DFT results

Crystal & Symmetry & Method & Result & expt. \\
\hline
trigonal Zr$_{2}$CH & P3m1 & r2SCAN meta-GGA & density 6.14 g/cm3; E$_{hull}$ (compound itself excluded from the hull) 24 meV/atom; cohesive energy (E$_{coh}$) 6.15 eV per atom; density of states at the Fermi level 0.45 per eV per atom & - \\
rhombohedral Bi$_{3}$SbTe$_{6}$ & R3m & r2SCAN+D4 & density 7.21 g/cm3; E$_{hull}$ (compound itself excluded from the hull) 1 meV/atom & - \\
tetragonal ordered Mg$_{0.8}$Hg$_{0.2}$S & I$\bar{4}$ & r2SCAN meta-GGA & density 3.27 g/cm3; E$_{hull}$ (compound itself excluded from the hull) 32 meV/atom; cohesive energy (E$_{coh}$) 3.56 eV per atom & - \\
triclinic Sn$_{2}$Te$_{5}$ & P1 & r2SCAN+rVV10 & density 6.19 g/cm3; E$_{hull}$ (compound itself excluded from the hull) 105 meV/atom; cohesive energy (E$_{coh}$) 2.84 eV per atom; density of states at the Fermi level 0.37 per eV per atom & - \\
cubic Y$_{7}$HfPd$_{8}$Bi$_{8}$ & F$\bar{4}$3m & r2SCAN meta-GGA & density 9.33 g/cm3; E$_{hull}$ (compound itself excluded from the hull) 26 meV/atom; cohesive energy (E$_{coh}$) 4.56 eV per atom; density of states at the Fermi level 0.25 per eV per atom & - \\
Sr2Ag2Al & Immm & r2SCAN meta-GGA & density 5.10 g/cm3; E$_{hull}$ (compound itself excluded from the hull) 5 meV/atom; cohesive energy (E$_{coh}$) 2.87 eV per atom; density of states at the Fermi level 0.47 per eV per atom & - \\
cubic ordered InSb$_{0.125}$As$_{0.875}$ & F$\bar{4}$3m & r2SCAN+rVV10 & density 5.62 g/cm3; E$_{hull}$ (compound itself excluded from the hull) 12 meV/atom; cohesive energy (E$_{coh}$) 3.17 eV per atom & - \\
Nb2CS MAX phase & P63/mmc & r2SCAN meta-GGA & density 6.91 g/cm3; E$_{hull}$ (compound itself excluded from the hull) 18 meV/atom; cohesive energy (E$_{coh}$) 6.80 eV per atom; density of states at the Fermi level 0.44 per eV per atom & - \\
Y4SbS2 & Cmcm & r2SCAN meta-GGA & density 5.18 g/cm3; E$_{hull}$ (compound itself excluded from the hull) 10 meV/atom; cohesive energy (E$_{coh}$) 5.27 eV per atom; density of states at the Fermi level 0.32 per eV per atom & - \\
orthorhombic Sn$_{2}$Te$_{3}$O$_{8}$ & Cmcm & r2SCAN meta-GGA & density 5.62 g/cm3; E$_{hull}$ (compound itself excluded from the hull) 231 meV/atom; cohesive energy (E$_{coh}$) 3.90 eV per atom & - \\
rutile manganese(II) fluoride & - & r2SCAN meta-GGA & density 3.95 g/cm3; cohesive energy (E$_{coh}$) 4.55 eV per atom & density = 3.98 g/cm³ (given as specific gravity), cohesive energy = 4.44 eV per atom (heats of formation) \\
cubic TaGe & P2$_{1}$3 & r2SCAN meta-GGA & density 12.63 g/cm3; E$_{hull}$ (compound itself excluded from the hull) 18 meV/atom; cohesive energy (E$_{coh}$) 6.23 eV per atom; density of states at the Fermi level 0.31 per eV per atom & - \\